DFT results

Calculations on N(CH3)2 adsorbed on Ru/Si-terminated CsCl-type RuSi(110) (0.97 nm² cell) with rev-vdW-DF2 yield a work function for an areal density of 1.0 adsorbates per nm² of 4.32 eV, a mean Bader charge per adsorbate at 1.0 per nm² of -0.61 e, a work function for an areal density of 2.1 adsorbates per nm² of 3.74 eV, a mean Bader charge per adsorbate at 2.1 per nm² of -0.63 e, a work function for an areal density of 3.1 adsorbates per nm² of 3.39 eV and a mean Bader charge per adsorbate at 3.1 per nm² of -0.64 e. Calculations on dichlorobis(cyclopentadienyl)hafnium adsorbed on methyl-terminated amorphous SiO2 with residual OH (2.8 Si-CH3 and 1.4 OH per nm²), a model of SiOCH (1.45 nm² cell) with ωB97M-V//r2SCAN+rVV10 (remark: not checked against measurements; one patch of a glass that a learned potential made; the slab may have a lower form) yield an energy change on adsorption of the intact molecule (negative if bound) of -0.97 eV. Calculations on R3m InGaZnO4 with 6.25% of the O atoms replaced by H (3.1×10²¹ cm⁻³) (crystal with Ga and Zn in separate layers, periodic array of neutral dopants, site beside 1 Ga and 3 Zn, at the undoped r2SCAN lattice, no spin-orbit coupling) with LAK on r2SCAN geometries (remark: not checked against measurements) yield a relative band velocity at EF (doped/undoped, with the dopant-array band-folding correction) of 0.79, a Fermi-surface spectral weight of the unfolded band of 73 %, a projection of the band onto H atoms at the Fermi surface of 1.2 % and a replaced-atom character of the undoped band at the Fermi surface of 2.6 %. With r2SCAN-D4//PBE0-D3(BJ), we obtain for the gas-phase reaction BMe3 + NH3 → BMe2(NH2) + CH4 (remark: not checked against measurements; the barrier from the reactants' complex may be much higher) a ΔH^‡ at 298 K for one step, referenced to isolated reactants of 81.4 kJ mol⁻¹.